compound, symmetry, case, method, remark, result
GaSb, F4̄3m, "interstitial copper at the 90° Shockley partial with an antimony core, Burgers vector 1/6⟨112⟩, line along ⟨110⟩, glide plane (111), core structure: glide set, with the double-period reconstruction, one defect per 17.3 Å of line", r2SCAN, "this method missed its lab check in Si; the core shifts or is rebuilt, so it depends on the defects' spacing; includes the potential of a charged line, which depends on the cell", "binding energy to the dislocation (positive if they attract, Fermi level 0.07 eV above the valence band) 0.73 eV; binding energy to the dislocation (positive if they attract, Fermi level 0.35 eV above the valence band) 1.74 eV"
amorphous gallium-zinc oxide (5:1 Ga:Zn), -, "O atom (neighbours Ga at 1.90 Å (which has 4 O), Ga at 1.95 Å (5 O), Ga at 2.01 Å (5 O), Zn at 2.03 Å (5 O)), defect-free, quenched sample 1, 1 eV broadening, energy scale calibrated to ZnO's measured peak", r2SCAN with half a core hole, such values missed their lab check; a learned potential made the glass, onset of the O K-edge absorption (where the cross-section reaches 0.25 Mb) 533.49 eV; centroid of the O K-edge absorption (over 528 to 548 eV) 539.54 eV; peak energy of the O K-edge absorption (1st of 3 peaks) 535.5 eV; peak energy of the O K-edge absorption (2nd of 3 peaks) 537.8 eV; peak energy of the O K-edge absorption (3rd of 3 peaks) 540.6 eV
splitting of surface-bound SiHCl₃ into adsorbed SiHCl₂ and one chlorine adatom on the silicon-terminated (112) face of tetragonal MoSi₂ precovered with 19.4 molybdenum atoms per square nanometer, -, 1.24 nm² cell, harmonic transition-state theory on RPBE//rev-vdW-DF2, no saddle was found on the path; further bonds break past the saddle, log10 of the reaction probability per collision from the gas (300 °C) -6.2
MgO, Fm3̄m, "B–F defect pair (B_Mg–F_O), charge +2, Cs symmetry, local vibrational mode: the 4th highest of 4", r2SCAN, "its lab check passed, but had no case like this", harmonic wavenumber 759 cm-1; harmonic wavenumber (¹⁰B in place of ¹¹B at the defect's B) 781 cm-1
"attack of HF₂⁻, accompanied by NH₄⁺, that cleaves the Ti–O bond of Ti(OH)₃-OTi(OH)₃ (a molecular model of TiO₂) in water", -, "3 further explicit waters, etchant at 1 mol/L, its parts already together, a path on which the metal first binds the new group", ωB97M-V/SMD//B3LYP-D4, "this method missed its lab check; includes the metal's uptake of water; the metal may hold too few waters; forms with a further bridge, which can be much lower, were left out", "Gibbs energy of the reactant complex relative to the separated reactants (25 °C) 3.5 kJ/mol; Gibbs energy of the first transition state relative to the separated reactants (Ti-F forms and H transfer, 25 °C) 6.0 kJ/mol; Gibbs energy of the first intermediate relative to the separated reactants (with the bond whole and a new group other than water on the metal, 25 °C) -31.4 kJ/mol; Gibbs energy of the second transition state relative to the separated reactants (Ti-F forms, 25 °C) -18.6 kJ/mol; Gibbs energy of the second intermediate relative to the separated reactants (with the bond whole and a new group other than water on the metal, 25 °C) -69.1 kJ/mol; Gibbs energy of the third transition state relative to the separated reactants (H transfer, 25 °C) -9.8 kJ/mol"
tellurobismuthite (Bi₂Te₃), -, "substitutional Se on the Te site, on the 3a site with 6 Bi neighbours at a mean 3.27 Å", DD-RSH-CAM, this method missed its lab check, only stable charge 0.00 e
monoclinic HfO2(010) between W(110) electrodes with 5.6 more O per nm², -, added O atom (bonded to 3 W at 2.07 to 2.19 Å and 2 Hf at 2.28 to 2.78 Å; 1.3 Å outside the electrode's outer plane) at interstitial O (1.3 Å outside the electrode's outer plane) in a stack, LAK ΔSCF on r2SCAN geometries, atoms' shifts narrowly missed their lab check; one small model of the interface; the shift's zero is unsure by a few tenths of an eV, core-level O 1s binding-energy shift (relative to the mean line 3 to 5.5 Å from the metal in the monoclinic HfO2(010) without the defect) -0.05 eV
(0001)-oriented β-Si₃N₄ with 6.0 NH₂ and 6.0 NH surface species per nm², -, "band of the antisymmetric C-H stretch of CH3 bonded to N (the lower in wavenumber of 2 such; 4 modes per cell) at the reacting site before the step N-Hf(NH2)(NMe2)2* + NH3 → N-Hf(NH2)2(NMe2)* + HNMe2 (earlier: Hf(NMe2)4 binds at N-H and loses NMe2 as HNMe2, then NH3 replaces the grafted group's NMe2 with NH2, releasing HNMe2), 1.5 nm² cell", r2SCAN+rVV10, such values missed their lab check in r2SCAN+rVV10, harmonic wavenumber of the band's lowest mode 2925 cm-1; harmonic wavenumber of the band's highest mode 2954 cm-1; harmonic wavenumber (as seen by a field normal to the surface) 2937 cm-1; harmonic wavenumber (as seen by a field parallel to the surface) 2932 cm-1
"hydroxylated monoclinic HfO2(001), with 7.6 bridging OH per nm²", -, "band of the O-H stretch of hydrogen-bonded OH bonded to two Hf (the higher in wavenumber of 2 such; one mode per cell) at the reacting site after the step O-H* + O-HfCl3* → (O)2HfCl2* + HCl (earlier: HfCl4 binds at O-H and loses Cl as HCl; one surface proton had also moved), 1.1 nm² cell", r2SCAN+rVV10, such values missed their lab check in r2SCAN+rVV10; the product may have lower forms, harmonic wavenumber 3356 cm-1; harmonic wavenumber with D in place of H 2444 cm-1
bare monoclinic WO3(001), -, "ordered monolayer of the phosphonic acid C6H6F9O3P (R-PO(OH)2 → RPO3H* + H*, R = 1H,1H,2H,2H-perfluorohexyl, H* on a surface anion), 3.69 molecules per nm², 2 per cell", r2SCAN+rVV10 on rev-vdW-DF2 geometries, "this kind of calculation missed its lab check; such changes were mostly too negative; protons moved, so the layer isn't quite the equation's product", "change in work function on coating (the step in the vacuum level, with no band bending) -0.31 eV"
(2×1) reconstruction of clean Si(001), -, "band of the bend of OH bonded to Si (mixed with the Si-O stretch of OH bonded to Si; one mode per cell) at the reacting site after the step H2O(g) → OH* + H* (at the two atoms of one dimer (bare Si and bare Ge)), 2.4 nm² cell", rev-vdW-DF2, the product may have lower forms, harmonic wavenumber 774 cm-1
hydroxylated (0001) surface of wurtzite ZnO with 5.6 bridging OH groups per nm², -, "surface Zn atom (bonded to 3 O, and to N of the adsorbate; 1.2 Å below the adsorbate-free surface's top heavy atom) beside the adsorbed product of the step O-H* + SnMe(NMe2)3 → O-SnMe(NMe2)2* + HNMe2, coverage 0.92 per nm²", r2SCAN ΔSCF on r2SCAN+rVV10 geometries, "its lab check passed, but had no case like this; the slab has an unscreened polarization field; the slab's own field lowers the top's lines by roughly 0.2 eV against the substrate's; its calibration, in a metal, may not carry over; the product may have lower forms", "core-level Zn 2p3/2 binding energy (from the vacuum level of the adsorbate-free surface, calibrated to one measured line) 1024.16 eV"
bixbyite In2O3, Ia-3, "F on O's site next to Si on In's site, charge +2, C1 symmetry, atom: the defect's F, with 3 In and 3 O as neighbours", r2SCAN, -, "on-site force constant (stiffest axis, with all other atoms held) 13.3 eV/Å²; on-site force constant (middle axis, with all other atoms held) 5.45 eV/Å²; on-site force constant (softest axis, with all other atoms held) 4.07 eV/Å²"
(CH₃)₂NNH₂ on Ru(0001) with 9.8 preadsorbed NH per nm², -, 1.02 nm² cell, r2SCAN+rVV10//rev-vdW-DF2, the same calculation in rev-vdW-DF2 missed its lab check on clean surfaces; it binds differently on the clean surface, change in adsorption energy from the clean surface (positive if weaker) 1.32 eV
HfZrO4, P-1, "Pt on Zr's site, an ordered alloy", r2SCAN with HSE06 band edges, -, zero phonon line (electron capture at charge -1) 2.86 eV; relaxation energy (electron capture at charge -1) 2.59 eV; mean phonon energy (electron capture at charge -1) 30 meV; classical barrier to nonradiative capture (electron capture at charge -1) 0.01 eV
bare Cu(111), -, "surface Cu atom (bonded to 9 Cu, and to O of the adsorbate; 0.1 Å above the adsorbate-free surface's top heavy atom; one of 2 alike) beside intact adsorbed SiMe(OMe)3, coverage 1.14 per nm²", r2SCAN ΔSCF on r2SCAN+rVV10 geometries, "its lab check passed, but had no case like this", "core-level Cu 2p3/2 binding energy (from the Fermi level, calibrated to one measured line) 932.46 eV; core-level Cu 2p3/2 binding-energy shift (relative to the substrate's own line) -0.34 eV; initial-state part of the Cu 2p3/2 shift (relative to the substrate's own line) -0.41 eV; final-state (screening) part of the Cu 2p3/2 shift (relative to the substrate's own line) 0.07 eV"
Ni₃₆Al₂₄C₄₀ (amorphous), -, melt-quenched, r2SCAN on PBEsol geometries, some light atoms bonded to each other; not fully relaxed; a learned potential made the glass, rough share of the projected density of states at the Fermi level (on Ni) 78 %; rough share of the projected density of states at the Fermi level (on Al) 5 %; rough share of the projected density of states at the Fermi level (on C) 17 %
thermal ALD of Mo on Mo(110) with Mo(EtCp)2H2 in the first half-cycle and O₂ in the second, -, "doses: 10 Pa for 2 s then 100 Pa for 10 s, with 5 s purges", a mean-field microkinetic model on RPBE//rev-vdW-DF2 (worse than guessing on published processes), "this model missed its lab check; the growth of metal is probably false, as such processes give oxides; the precursor already loosens a ligand as it lands; the model has no sink for the precursor's carbon, so any that stays limits growth; saturation is unsure, as dense layers rebuild the surface; no growth of Mo, with solid Mo4O11 favoured; that may be false, as this functional puts deposition too far uphill; the precursor alone deposits more if its residues can form a compound", net Mo growth per cycle (300 °C) 0.00 atoms/nm²
molybdenum adatom on Si-terminated Mo₃Si(110) bearing 11.8 preadsorbed Si atoms per square nanometre, -, 1.35 nm² cell, r2SCAN+rVV10//rev-vdW-DF2, the same calculation in rev-vdW-DF2 missed its lab check on clean surfaces; the surface itself rearranges, formation energy (against Mo(s)) 0.27 eV; change in adsorption energy from the clean surface (positive if weaker) -1.00 eV
hexagonal La₂O₃, P3̄m1, "substitutional Sb on the La site, charge +1, spin 1/2, about C3v symmetry, nucleus: La with 7 O at 2.34 to 2.66 Å, 3.65 Å from the atom with the most spin, mean of 3 alike", PBEsol on HSE06 geometries, this charge is never the stable one; the isotropic part lacks core polarization, isotropic ¹³⁹La hyperfine coupling a 10.7 MHz; axial ¹³⁹La hyperfine coupling b (A∥ = a + 2b) 0.89 MHz
amorphous oxide with a metal composition of In:Ga:Zn = 10:1:1, -, "O atom (bonded to 3 In at 2.06 to 2.15 Å), defect-free, quenched sample 5", r2SCAN with semicore states, such values missed their lab check; a learned potential made the glass, quadrupole coupling C_Q of ¹⁷O 5.39 MHz
In at the Rh(111)/α-quartz SiO₂(0001) coincidence interface with O-terminated SiO₂, -, "one solute atom per 0.81 nm², matched at 13:4 surface cells, rotated by 13.9°, SiO2 strained by -1.5% and -1.5%", r2SCAN, "not checked against measurements; an idealized interface, with no sites tried inside the SiO2", segregation energy from a substitutional site in bulk Rh (negative if bound) (most stable site) -1.15 eV
zinc-blende ZnSe, F4̄3m, substitutional K on the Zn site, r2SCAN with HSE06 band edges + a polaron self-interaction correction, may be too deep; the host's gap may be too narrow; this method missed its lab check, transition level above valence band (0/-1) 0.82 eV; transition level below conduction band (0/-1) 1.60 eV
zinc blende AlN doped with 8.33% Sb on the cation sites, -, "stress-free, one quasi-random Al44Sb4N48 cell", PBEsol, not checked against measurements, lattice constant a 4.437 Å